DFT results

At the r²SCAN on HSE06 geometries level, a silicon interstitial in β-silicon nitride (charge +3, spin 1/2, about Cs symmetry, nucleus: N with 3 Si at 1.76 to 1.80 Å, 2.29 Å from the atom with the most spin) (remark: the sign means little, as η is near 1) shows a ¹⁴N nuclear quadrupole coupling constant of 0.61 MHz.